PBE+D3 gives InAuO [Cmme, #67] (remark: doubtful: it relaxed to a cell whose proportions differ from the given one's by over 8%) a volume of 21 Å³ per atom.